{"formula": "clean copper (111) surface", "case": "full inhibitor layer of benzotriazole (bound by benzotriazole → C6H4N3* + ½ H2), 1.48 nm² cell, 4.7 molecules per nm²", "xc": "r²SCAN+rVV10", "surface work function [eV]": 3.72}
{"formula": "pseudomorphic Pd/Cu(111)", "case": "1 monolayer", "xc": "r²SCAN+rVV10", "work function (WF) [eV]": 5.21, "shortest distance between the first layer and substrate Cu atoms [Å]": 2.63, "Bader charge q per atom, first atomic layer [e]": -0.13, "absolute Hirshfeld spin moment per atom of the top layer [μB]": 0.00, "top-layer d-band center, εd − EF [eV]": -2.62}
{"formula": "BH/W(110)", "case": "1.14 nm² cell", "xc": "rev-vdW-DF2", "eΦ at an adsorbate coverage of 20.2 per nm² [eV]": 4.77, "mean Bader charge per adsorbate at 20.2 per nm² [e]": -0.30, "eΦ at an adsorbate coverage of 23.7 per nm² [eV]": 4.83, "mean Bader charge per adsorbate at 23.7 per nm² [e]": -0.25}
{"formula": "pseudomorphic Os/W(100)", "case": "2 monolayers", "xc": "r²SCAN+rVV10", "remark": "the slab's magnetism may be an artefact", "work function (WF) [eV]": 4.64, "shortest distance between the first layer and substrate W atoms [Å]": 2.73, "Bader charge q per atom, first atomic layer [e]": -0.31, "absolute Hirshfeld spin moment per atom of the top layer [μB]": 0.01, "top-layer d-band center, εd − EF [eV]": -1.95}
{"formula": "CN/Mo(321)", "case": "1.11 nm² cell", "xc": "rev-vdW-DF2", "eΦ at an adsorbate coverage of 0.9 per nm² [eV]": 4.54, "mean Bader charge per adsorbate at 0.9 per nm² [e]": -1.45, "eΦ at an adsorbate coverage of 2.7 per nm² [eV]": 4.72, "mean Bader charge per adsorbate at 2.7 per nm² [e]": -1.45, "eΦ at an adsorbate coverage of 5.4 per nm² [eV]": 4.91, "mean Bader charge per adsorbate at 5.4 per nm² [e]": -1.35}
{"formula": "clean ruthenium (0001) surface", "case": "inhibitor layer of acetone (bound by acetone → C3H5O* + ½ H2), 1.57 nm² cell, 0.6 molecules per nm²", "xc": "r²SCAN+rVV10", "surface work function [eV]": 4.71}
{"formula": "AlIr", "sg": "Pm-3m, cubic", "case": "free-standing 1.85 nm diameter [100] nanowire, 60 atoms per repeat, as Al30Ir30", "xc": "PBEsol on rescaled r²SCAN geometries", "remark": "this method missed its lab check on elements' work functions", "WF [eV]": 4.48}
{"formula": "nickel monoaluminide", "sg": "Pm-3m, cubic", "case": "free-standing 1.29 nm thick (100) film, 9 atomic layers, both faces Al-terminated", "xc": "RPBE on rescaled r²SCAN geometries", "remark": "this method missed its lab check on elements' work functions", "WF [eV]": 3.84}
{"formula": "atomic Si overlayer on CoSi2(111), Si-terminated surface", "case": "1.12 nm² cell", "xc": "rev-vdW-DF2", "remark": "lies above a mixture of thinner and denser layers in rev-vdW-DF2", "eΦ at an adsorbate coverage of 10.8 per nm² [eV]": 5.03, "mean Bader charge per adsorbate at 10.8 per nm² [e]": 0.08, "eΦ at an adsorbate coverage of 13.5 per nm² [eV]": 5.05, "mean Bader charge per adsorbate at 13.5 per nm² [e]": 0.06}
{"formula": "nickel disilicide", "sg": "Fm-3m, cubic", "case": "free-standing 0.63 nm diameter [110] nanowire, 9 atoms per repeat, as Ni3Si6", "xc": "r²SCAN", "remark": "this method missed its lab check on elements' work functions", "WF [eV]": 4.92}
{"formula": "atomic Ni on the Ni/Si-terminated NiSi(111) surface", "case": "1.16 nm² cell", "xc": "rev-vdW-DF2", "remark": "the surface itself rearranges; at best metastable in rev-vdW-DF2; may be far too high, as forms that rebuild the surface were set aside", "eΦ at an adsorbate coverage of 18.1 per nm² [eV]": 5.00, "mean Bader charge per adsorbate at 18.1 per nm² [e]": -0.28, "eΦ at an adsorbate coverage of 23.3 per nm² [eV]": 4.80, "mean Bader charge per adsorbate at 23.3 per nm² [e]": -0.22}
{"formula": "an adlayer of atomic H on Si-terminated HfSi(210) (axes b < c < a)", "case": "1.07 nm² cell", "xc": "rev-vdW-DF2", "remark": "the surface itself rearranges; at best metastable in rev-vdW-DF2", "eΦ at an adsorbate coverage of 23.4 per nm² [eV]": 4.92, "mean Bader charge per adsorbate at 23.4 per nm² [e]": -0.54}
{"formula": "molybdenum phosphide", "sg": "P-6m2, hexagonal", "case": "free-standing 1.11 nm thick (0001) film, 7 atomic layers, both faces Mo-terminated", "xc": "PBEsol on rescaled r²SCAN geometries", "remark": "this method missed its lab check on elements' work functions", "WF [eV]": 4.15}
{"formula": "aluminum", "sg": "Fm-3m, cubic", "case": "free-standing 0.45 nm diameter [111] nanowire, 7 atoms per repeat", "xc": "RPBE on rescaled r²SCAN geometries", "remark": "this method missed its lab check on elements' work functions; may not be converged in k-points", "WF [eV]": 4.35}
{"formula": "rhodium", "sg": "Fm-3m, cubic", "case": "free-standing 1.76 nm thick (111) film, 8 atomic layers, with 8 O atoms/nm² adsorbed in an ordered layer on the top face", "xc": "PBEsol on rescaled r²SCAN geometries", "remark": "this method missed its lab check on elements' work functions", "WF (avg. of top and bottom faces) [eV]": 5.67}
{"formula": "TiN(100) slab, initially bare, with Br surface coverage of 16.8 atoms per square nanometre", "case": "0.71 nm² cell", "xc": "RPBE//r²SCAN+rVV10", "remark": "a rebuilt layer, which a real surface needn't reach; the slab may be too thin", "work function (WF) [eV]": 5.04, "work function change relative to the unmodified surface [eV]": 2.41}
{"formula": "bare Ir(111) following nitrogen adsorption, 11.8 × 10¹⁴ cm⁻² N added", "case": "0.76 nm² cell", "xc": "rev-vdW-DF2//r²SCAN+rVV10", "remark": "r2SCAN+rVV10 missed its lab check on level shifts", "work function (WF) [eV]": 6.77, "work function change relative to the unmodified surface [eV]": 1.00}
{"formula": "bare Pt(111) following oxygen adsorption, 1.2 × 10¹⁴ cm⁻² O added", "case": "0.80 nm² cell", "xc": "RPBE//r²SCAN+rVV10", "remark": "r2SCAN+rVV10 missed its lab check on level shifts; r2SCAN+rVV10's magnetism here may be an artefact", "work function (WF) [eV]": 5.54, "work function change relative to the unmodified surface [eV]": 0.04}
{"formula": "cobalt aluminide", "sg": "Pm-3m, cubic", "case": "free-standing 0.84 nm diameter [111] nanowire, 24 atoms per repeat, as Al12Co12", "xc": "r²SCAN on rescaled PBEsol geometries", "remark": "this method missed its lab check on elements' work functions", "WF [eV]": 4.58}
{"formula": "pseudomorphic Ag/Al(111)", "case": "1 monolayer", "xc": "r²SCAN+rVV10", "work function (WF) [eV]": 4.69, "shortest distance between the first layer and substrate Al atoms [Å]": 2.78, "absolute Hirshfeld spin moment per atom of the top layer [μB]": 0.00, "top-layer d-band center, εd − EF [eV]": -4.78}
{"formula": "cobalt monosilicide", "sg": "P213, cubic", "case": "free-standing 1.1 nm thick (100) film, 20 atomic layers, both faces Co/Si-terminated and cut 1.32 Å above the next Co/Si layer", "xc": "PBEsol on rescaled r²SCAN geometries", "remark": "this method missed its lab check on elements' work functions", "WF [eV]": 4.77}
{"formula": "cobalt", "sg": "P63/mmc, hexagonal", "case": "free-standing 0.98 nm diameter [2-1-10] nanowire, 18 atoms per repeat", "xc": "r²SCAN on rescaled PBEsol geometries", "remark": "this method missed its lab check on elements' work functions", "WF [eV]": 4.47}
{"formula": "pseudomorphic Rh on Pt(100)", "case": "1 monolayer", "xc": "r²SCAN+rVV10", "work function (WF) [eV]": 5.09, "shortest distance between the first layer and substrate Pt atoms [Å]": 2.68, "Bader charge q per atom, first atomic layer [e]": 0.09, "absolute Hirshfeld spin moment per atom of the top layer [μB]": 1.16, "top-layer d-band center, εd − EF [eV]": -1.70}
{"formula": "ZrN", "sg": "Fm-3m", "case": "free-standing 0.92 nm thick (100) film, 4 atomic layers", "xc": "RPBE on rescaled r²SCAN geometries", "remark": "this method missed its lab check on elements' work functions", "WF [eV]": 1.97}